{"compound": "hexagonal La₂O₃", "system": "+1% biaxial strain in the (0001) plane", "method": "DFT-PBE", "E_strained − E_unstrained [meV atom⁻¹]": 2.106, "direction-averaged in-plane stress σip (positive for tension) [GPa]": 2.123}
{"compound": "Hf3Ti3N4", "space_group": "R32", "system": "at 8 GPa", "method": "DFT-r2SCAN", "volume per atom [Å³/atom]": 12.1}
{"compound": "Ge₃Si", "space_group": "No. 156", "system": "+1.5% biaxial strain in the (0001) plane, other dimensions held", "method": "DFT-r2SCAN", "calculated VBM–CBM gap [eV]": 0.27}
{"compound": "R8 Si", "space_group": "No. 148", "system": "+2% biaxial strain in the (0001) plane", "method": "DFT-r2SCAN", "lowest Γ-point phonon frequency excluding acoustic modes (imaginary reported as negative) [cm⁻¹]": 159.0}
{"compound": "Mn₂Co₄SnSb", "space_group": "No. 166", "method": "DFT-r2SCAN", "maximum local spin moment [μB]": 3.455}
{"compound": "ZrTaNb2N4", "space_group": "P3m1", "method": "PET-MAD-S 1.6 (machine-learned potential)", "volume per atom [Å³/atom]": 11.2}
{"compound": "SnSi₄C₅", "space_group": "No. 119", "system": "+1.8% shear strain between [100] and [001]", "method": "PBEsol+D3", "calculated VBM–CBM gap [eV]": 0.99}
{"compound": "Mn3Fe3Sn2", "space_group": "P4mm", "method": "DFT-PBE", "net spin moment [Bohr magnetons per atom]": 1.62}